DFT results

Hf3S4Te2 (P3m1, no. 156), neutral V(Hf) (site 1 of 3), 36-atom supercell
functional: r²SCAN+D3(BJ)
remark: doubtful: the cell, or its vacuum, may be too small for this result
mean radial shift ⟨Δr⟩ of the defect's first neighbours (negative if inward): -0.042 angstrom
largest atomic shift in the host crystal: 0.391 angstrom

CaZn2AlSi (I-4m2, no. 119), neutral Zn(Si), 25-atom supercell
functional: r2SCAN
mean radial shift ⟨Δr⟩ of the defect's first neighbours (negative if inward): -0.013 angstrom
largest atomic shift in the host crystal: 0.067 angstrom

Ti4CO5 (P-1), neutral O vacancy (site 1 of 3), 30-atom cell
functional: r2SCAN
mean radial shift ⟨Δr⟩ of the defect's first neighbours (negative if inward): 0.117 angstrom
largest atomic shift in the host crystal: 0.128 angstrom

Ir3Cu (P4/mmm), neutral Cu vacancy, 32-atom cell
functional: r2SCAN
mean radial shift ⟨Δr⟩ of the defect's first neighbours (negative if inward): -0.026 angstrom
largest atomic shift in the host crystal: 0.034 angstrom

ordered GaP0.8Sb0.2 (Cm, no. 8), neutral V(Ga) (site 5 of 5), 30-atom supercell
functional: r2SCAN
mean radial shift ⟨Δr⟩ of the defect's first neighbours (negative if inward): -0.086 angstrom
largest atomic shift in the host crystal: 0.125 angstrom

ordered TaW2.5Mo0.5N4 (P1, no. 1), neutral V(N) (site 3 of 8), 32-atom supercell
functional: r2SCAN
mean radial shift ⟨Δr⟩ of the defect's first neighbours (negative if inward): -0.037 angstrom
largest atomic shift in the host crystal: 0.086 angstrom

Mg2Cd3ZnTe6 (P-4m2), neutral Cd-on-Mg antisite, 24-atom cell
functional: r2SCAN
mean radial shift ⟨Δr⟩ of the defect's first neighbours (negative if inward): 0.039 angstrom
largest atomic shift in the host crystal: 0.040 angstrom

Rb2PoBr6 (I4/m, no. 87), neutral V(Po), 36-atom supercell
functional: r2SCAN
mean radial shift ⟨Δr⟩ of the defect's first neighbours (negative if inward): -0.285 angstrom
largest atomic shift in the host crystal: 0.649 angstrom

La2Rh4ZnGe3 (P-4m2, no. 115), neutral V(La), 30-atom supercell
functional: r2SCAN
mean radial shift ⟨Δr⟩ of the defect's first neighbours (negative if inward): -0.035 angstrom
largest atomic shift in the host crystal: 0.180 angstrom

In4Al3AsSb6 (P1), neutral As-on-In antisite (site 3 of 4), 28-atom cell
functional: r2SCAN
mean radial shift ⟨Δr⟩ of the defect's first neighbours (negative if inward): 0.000 angstrom
largest atomic shift in the host crystal: 0.104 angstrom

La2YPt2 (P4/mbm, no. 127), neutral Y(La), 30-atom supercell
functional: r2SCAN
mean radial shift ⟨Δr⟩ of the defect's first neighbours (negative if inward): -0.067 angstrom
largest atomic shift in the host crystal: 0.086 angstrom

CsVS2O8 (P-3), neutral O vacancy (2-fold site), 36-atom cell
functional: PBEsol
mean radial shift ⟨Δr⟩ of the defect's first neighbours (negative if inward): -0.400 angstrom
largest atomic shift in the host crystal: 0.635 angstrom

YPt3Ni2 (P6/mmm, no. 191), neutral V(Ni), 36-atom supercell
functional: r2SCAN
mean radial shift ⟨Δr⟩ of the defect's first neighbours (negative if inward): -0.031 angstrom
largest atomic shift in the host crystal: 0.103 angstrom

Al8Ge (I4/mmm, no. 139), neutral V(Al) (next to 11 Al and 1 Ge), 27-atom supercell
functional: r2SCAN
mean radial shift ⟨Δr⟩ of the defect's first neighbours (negative if inward): -0.033 angstrom
largest atomic shift in the host crystal: 0.132 angstrom

TaPd (P4/mmm, no. 123), neutral V(Ta), 32-atom supercell
functional: r2SCAN
mean radial shift ⟨Δr⟩ of the defect's first neighbours (negative if inward): -0.032 angstrom
largest atomic shift in the host crystal: 0.059 angstrom

BaMg4Ge3 (P4/mmm, no. 123), neutral V(Mg), 32-atom supercell
functional: r2SCAN
mean radial shift ⟨Δr⟩ of the defect's first neighbours (negative if inward): 0.044 angstrom
largest atomic shift in the host crystal: 0.217 angstrom

TiMoAlC (P6_3mc, no. 186), neutral V(Mo), 32-atom supercell
functional: r2SCAN
mean radial shift ⟨Δr⟩ of the defect's first neighbours (negative if inward): 0.018 angstrom
largest atomic shift in the host crystal: 0.078 angstrom

PbHgZn2Te4 (Pmm2), neutral Zn vacancy, 32-atom cell
functional: r2SCAN
mean radial shift ⟨Δr⟩ of the defect's first neighbours (negative if inward): -0.027 angstrom
largest atomic shift in the host crystal: 0.291 angstrom

ordered W0.75Mo0.25Ge0.25Si1.75 (Imm2, no. 44), neutral W(Si) (site 1 of 5), 36-atom supercell
functional: r2SCAN
mean radial shift ⟨Δr⟩ of the defect's first neighbours (negative if inward): 0.026 angstrom
largest atomic shift in the host crystal: 0.039 angstrom

In2Sn3S7 (P2_1/m, no. 11), neutral V(Sn) (site 1 of 3), 48-atom supercell
functional: r2SCAN
mean radial shift ⟨Δr⟩ of the defect's first neighbours (negative if inward): 0.079 angstrom
largest atomic shift in the host crystal: 0.982 angstrom

ordered Rb0.75K0.25H (Pm-3m, no. 221), neutral V(K), 32-atom supercell
functional: r2SCAN
mean radial shift ⟨Δr⟩ of the defect's first neighbours (negative if inward): 0.304 angstrom
largest atomic shift in the host crystal: 0.304 angstrom

Ta3Sn (P4/mmm, no. 123), neutral Sn(Ta) (site 2 of 2), 32-atom supercell
functional: r2SCAN
mean radial shift ⟨Δr⟩ of the defect's first neighbours (negative if inward): 0.025 angstrom
largest atomic shift in the host crystal: 0.095 angstrom

Pd3NiSi4 (Pm, no. 6), neutral V(Pd) (site 3 of 3), 32-atom supercell
functional: r2SCAN
mean radial shift ⟨Δr⟩ of the defect's first neighbours (negative if inward): -0.088 angstrom
largest atomic shift in the host crystal: 0.281 angstrom

Sc2MnTeO8 (Cmmm), neutral O vacancy (next to 1 Mn and 2 Sc), 24-atom cell
functional: r2SCAN
mean radial shift ⟨Δr⟩ of the defect's first neighbours (negative if inward): 0.175 angstrom
largest atomic shift in the host crystal: 0.313 angstrom

Pt2PdAl (Fmmm, no. 69), neutral Al(Pt) (12-fold site), 32-atom supercell
functional: r2SCAN
mean radial shift ⟨Δr⟩ of the defect's first neighbours (negative if inward): -0.014 angstrom
largest atomic shift in the host crystal: 0.165 angstrom

CaCoAsO4F (C2/c, no. 15), neutral Ca(Co), 32-atom supercell
functional: r2SCAN
mean radial shift ⟨Δr⟩ of the defect's first neighbours (negative if inward): 0.157 angstrom
largest atomic shift in the host crystal: 0.275 angstrom

ordered MoP0.75As1.25 (Cm, no. 8), neutral V(As) (site 5 of 5), 36-atom supercell
functional: r2SCAN
mean radial shift ⟨Δr⟩ of the defect's first neighbours (negative if inward): -0.013 angstrom
largest atomic shift in the host crystal: 0.184 angstrom

Pd5SnSe (P4/mmm), neutral Pd vacancy (12-fold site), 28-atom cell
functional: r2SCAN
mean radial shift ⟨Δr⟩ of the defect's first neighbours (negative if inward): -0.044 angstrom
largest atomic shift in the host crystal: 0.086 angstrom

La3Au8Al3 (P-1, no. 2), neutral V(Au) (site 4 of 4), 28-atom supercell
functional: r2SCAN
mean radial shift ⟨Δr⟩ of the defect's first neighbours (negative if inward): -0.031 angstrom
largest atomic shift in the host crystal: 0.129 angstrom

YGa5Al (P4/mmm, no. 123), neutral Ga(Y), 28-atom supercell
functional: r2SCAN
mean radial shift ⟨Δr⟩ of the defect's first neighbours (negative if inward): -0.099 angstrom
largest atomic shift in the host crystal: 0.144 angstrom

ordered La2S0.5Se2.5 (Immm, no. 71), neutral V(La) (next to 6 Se), 30-atom supercell
functional: r2SCAN
mean radial shift ⟨Δr⟩ of the defect's first neighbours (negative if inward): -0.156 angstrom
largest atomic shift in the host crystal: 0.663 angstrom

La3Rh2In3 (P-1), neutral La vacancy (14-fold site), 32-atom cell
functional: r2SCAN
mean radial shift ⟨Δr⟩ of the defect's first neighbours (negative if inward): -0.041 angstrom
largest atomic shift in the host crystal: 0.174 angstrom